DFT results

At the r2SCAN meta-GGA level, the In-Pd pair (In on Cu's site and Pd on Cu's site) in Cu (Fm-3m) (108-site supercell, 2.63 Å apart, on lattice sites 2.53 Å apart, sharing 4 host neighbours) shows a change in relaxation volume upon pair formation of 0.2 Å³, a maximum host-atom displacement of 0.11 Å, a partial charge on indium from Bader analysis of 0.48 e, a shortest In-Cu interatomic distance of 2.58 Å, a displacement of In from the ideal lattice site of 0.04 Å and a partial charge on palladium from Bader analysis of -0.45 e.